DFT results

| Crystal | Space group | System | Functional | Remark | Result |
|---|---|---|---|---|---|
| monoclinic Ge$_{12}$N$_{14}$O$_{3}$ | No. 8 | hydrogen in an interstitial position (H$_\text{i}$) | the study of a defect in HSE06 (with r²SCAN+rVV10's lattice and size correction) | - | interstitial hydrogen's donor level below the conduction-band bottom, by HSE06 0.95 eV; defect's acceptor level by HSE06, above the valence-band top 2.87 eV; defect's deepest level by HSE06, from the nearer band edge 0.95 eV; formation energy of interstitial H⁺ at the valence-band top, from H2 gas, by HSE06 -1.29 eV |
| layered perovskite Ca$_{3}$O$_{7}$Ti$_{2}$ | - | hydrogen in an interstitial position (H$_\text{i}$) | the study of a defect in HSE06 (with r²SCAN's lattice and size correction) | - | interstitial hydrogen's donor level below the conduction-band bottom, by HSE06 0.17 eV; defect's acceptor level by HSE06, above the valence-band top 3.91 eV; defect's deepest level by HSE06, from the nearer band edge 0.17 eV; formation energy of interstitial H⁺ at the valence-band top, from H2 gas, by HSE06 -2.18 eV |
| trigonal HgCd$_{2}$F$_{6}$ (mercury cadmium fluoride) | No. 151 | hydrogen in an interstitial position (H$_\text{i}$) | a hydrogen-like model (on r²SCAN+rVV10's band mass) | a hydrogen-like estimate | interstitial hydrogen's donor level below the conduction-band bottom, by HSE06 0.08 eV; defect's deepest level by HSE06, from the nearer band edge 0.08 eV |
| Ca18HfSn11O42 | P1 | interstitial H | the study of a defect in HSE06 (on r²SCAN's structures) | - | interstitial hydrogen's donor level below the conduction-band bottom, by HSE06 0.32 eV; defect's acceptor level by HSE06, above the valence-band top 4.27 eV; defect's deepest level by HSE06, from the nearer band edge 0.32 eV |
| monoclinic TiSn$_{3}$O$_{8}$ (titanium tin oxide) | No. 3 | hydrogen in an interstitial position (H$_\text{i}$) | the study of a defect in HSE06 (with r²SCAN+rVV10's lattice and size correction) | - | interstitial hydrogen's donor level below the conduction-band bottom, by HSE06 0.71 eV; defect's deepest level by HSE06, from the nearer band edge 0.71 eV; formation energy of interstitial H⁺ at the valence-band top, from H2 gas, by HSE06 -2.49 eV |